{"formula": "Hf₂CSb", "sg": "P6₃/mmc", "xc": "BLYP", "density of states within about 0.2 eV of the Fermi level [states/eV per atom]": 0.509}
{"formula": "Co2Fe3", "sg": "C2/m", "xc": "DFT (PBEsol)", "density of states within about 0.2 eV of the Fermi level [states/eV per atom]": 0.812, "spin polarisation near the Fermi level [%]": -53.95, "largest spin moment on one atom [μB]": 2.578}
{"formula": "VPtS₃Te", "sg": "P3m1", "xc": "PBEsol+SOC", "density of states within about 0.2 eV of the Fermi level [states/eV per atom]": 0.437, "largest spin moment on one atom [μB]": 1.181, "largest orbital moment on one atom, in size [μB]": 0.020}
{"formula": "Zr₂Pt₃Al", "sg": "R3̄m", "xc": "r2SCAN+D3(BJ)", "density of states within about 0.2 eV of the Fermi level [states/eV per atom]": 0.995}
{"formula": "MgPd5Se", "sg": "P4/mmm", "xc": "vdW-DF-cx", "density of states within about 0.2 eV of the Fermi level [states/eV per atom]": 0.319}
{"formula": "ZrNbSi₂", "sg": "P2₁/m", "xc": "DFT (r2SCAN)", "density of states within about 0.2 eV of the Fermi level [states/eV per atom]": 0.441}
{"formula": "TiPt₄Al₃", "sg": "P4/mmm", "xc": "N12", "density of states within about 0.2 eV of the Fermi level [states/eV per atom]": 0.494}
{"formula": "PdAuSn", "sg": "I4mm", "xc": "HISS", "density of states within about 0.2 eV of the Fermi level [states/eV per atom]": 0.282}
{"formula": "La₂TaNb₃Au₄", "sg": "C222", "case": "on the lattice of La2TaNb3Ir4", "xc": "optB86b-vdW", "density of states within about 0.2 eV of the Fermi level [states/eV per atom]": 1.405}
{"formula": "ErScO2", "sg": "R-3m", "xc": "DFT (r2SCAN)", "density of states within about 0.2 eV of the Fermi level [states/eV per atom]": 1.335, "mean Fermi velocity [10⁵ m/s]": 0.815, "spin polarisation near the Fermi level [%]": -87.89, "largest spin moment on one atom [μB]": 2.750}
{"formula": "TaFeIrAl", "sg": "F4̄3m", "xc": "DFT-LDA", "density of states within about 0.2 eV of the Fermi level [states/eV per atom]": 0.480, "mean Fermi velocity [10⁵ m/s]": 2.917, "spin polarisation near the Fermi level [%]": 84.54, "largest spin moment on one atom [μB]": 0.948}
{"formula": "PdPtF6", "sg": "R-3", "xc": "hybrid DFT (HSE06)", "remark": "doubtful: it relaxed to a cell whose proportions differ from the given one's by over 8%", "density of states within about 0.2 eV of the Fermi level [states/eV per atom]": 0.561}
{"formula": "WP₄", "sg": "C2/m", "xc": "hybrid DFT (HSE06)", "density of states within about 0.2 eV of the Fermi level [states/eV per atom]": 0.229}
{"formula": "ZrGe", "sg": "P6₃/mmc", "xc": "OFR2", "density of states within about 0.2 eV of the Fermi level [states/eV per atom]": 0.348, "mean Fermi velocity [10⁵ m/s]": 4.694, "energy relative to the Fm-3m structure [meV/atom]": 177.6}
{"formula": "YAg₂Zn₂", "sg": "I4/mmm", "xc": "SG4", "density of states within about 0.2 eV of the Fermi level [states/eV per atom]": 0.528}
{"formula": "ZnLaPt₂Al₂", "sg": "P3̄m1", "case": "on the lattice of MgLaPt2Al2", "xc": "r2SCAN+SOC", "density of states within about 0.2 eV of the Fermi level [states/eV per atom]": 0.437}
{"formula": "MgLa₂Al", "sg": "Fm3̄m", "case": "on the lattice of MgY2Al", "xc": "DFT-LDA", "density of states within about 0.2 eV of the Fermi level [states/eV per atom]": 0.661, "mean Fermi velocity [10⁵ m/s]": 3.998}
{"formula": "CaZn5As4", "sg": "P-3m1", "xc": "DFT-LDA", "density of states within about 0.2 eV of the Fermi level [states/eV per atom]": 0.152}
{"formula": "Nb2V3Al", "sg": "R-3m", "case": "-1.2% biaxial strain in the (11-20) plane", "xc": "DFT (PBEsol)", "density of states within about 0.2 eV of the Fermi level [states/eV per atom]": 1.018, "energy relative to the unstrained cell [meV/atom]": 3.536, "mean in-plane stress, positive in tension [GPa]": -3.288}
{"formula": "TiRuW₂N₄", "sg": "Pmm2", "case": "on the lattice of TiNbW2N4", "xc": "optPBE-vdW", "density of states within about 0.2 eV of the Fermi level [states/eV per atom]": 0.524}
{"formula": "MnNi₅P", "sg": "P4/mmm", "xc": "DFT (r2SCAN)", "density of states within about 0.2 eV of the Fermi level [states/eV per atom]": 0.555, "spin polarisation near the Fermi level [%]": 3.47, "largest spin moment on one atom [μB]": 3.780}
{"formula": "TaInSe₂", "sg": "P6̄m2", "xc": "SCAN+rVV10", "density of states within about 0.2 eV of the Fermi level [states/eV per atom]": 0.391, "mean Fermi velocity [10⁵ m/s]": 4.903}
{"formula": "HfPt₂B₂", "sg": "I4/mmm", "xc": "DFT (r2SCAN)", "density of states within about 0.2 eV of the Fermi level [states/eV per atom]": 0.309}
{"formula": "CaZnGa2", "sg": "Cmcm", "xc": "vdW-DF3-opt1", "density of states within about 0.2 eV of the Fermi level [states/eV per atom]": 0.367}
{"formula": "Cu", "sg": "Fm-3m", "case": "+1.5% biaxial strain in the (110) plane, other dimensions held", "xc": "r2SCAN+D3(BJ)", "density of states within about 0.2 eV of the Fermi level [states/eV per atom]": 0.286, "mean Fermi velocity [10⁵ m/s]": 11.39, "Drude plasma energy (mean over directions) [eV]": 9.240, "resistivity times mean free path, ρλ (mean over directions) [10⁻¹⁶ Ω m²]": 6.598, "energy relative to the unstrained cell [meV/atom]": 6.276, "mean in-plane stress, positive in tension [GPa]": 5.629, "observed": "unstrained Cu (Fm-3m): plasma energy 9.3 eV (optical constants)"}
{"formula": "CaRuSn", "sg": "P4/nmm", "xc": "BEEF-vdW", "density of states within about 0.2 eV of the Fermi level [states/eV per atom]": 0.404}
{"formula": "InGaTe₂", "sg": "P4/mmm", "xc": "hybrid DFT (HSE06)", "density of states within about 0.2 eV of the Fermi level [states/eV per atom]": 0.390, "mean Fermi velocity [10⁵ m/s]": 8.458}
{"formula": "AgZnSn", "sg": "F4̄3m", "xc": "DFT (r2SCAN)", "density of states within about 0.2 eV of the Fermi level [states/eV per atom]": 0.335, "mean Fermi velocity [10⁵ m/s]": 11.84, "Drude plasma energy (mean over directions) [eV]": 7.852, "resistivity times mean free path, ρλ (mean over directions) [10⁻¹⁶ Ω m²]": 10.03}
{"formula": "RuPt", "sg": "P4/mmm", "case": "on the lattice of FePt", "xc": "r2SCAN+rVV10", "density of states within about 0.2 eV of the Fermi level [states/eV per atom]": 1.244, "mean Fermi velocity [10⁵ m/s]": 5.255}
{"formula": "Al₅P₃BiSb", "sg": "R3m", "case": "+1.8% shear strain between [1-100] and [0001]", "xc": "DFT-LDA", "density of states within about 0.2 eV of the Fermi level [states/eV per atom]": 0.077, "energy relative to the unstrained cell [meV/atom]": 0.742, "shear stress [GPa]": 0.560}
{"formula": "BaPd₂Sn₂", "sg": "C2/m", "case": "+2.4% uniaxial strain along [100], other dimensions held", "xc": "DFT (PBEsol)", "density of states within about 0.2 eV of the Fermi level [states/eV per atom]": 0.549, "energy relative to the unstrained cell [meV/atom]": 3.362, "uniaxial stress, positive in tension [GPa]": 1.831}
{"formula": "Zr3Pt2", "sg": "P-3m1", "xc": "rSCAN", "density of states within about 0.2 eV of the Fermi level [states/eV per atom]": 0.972}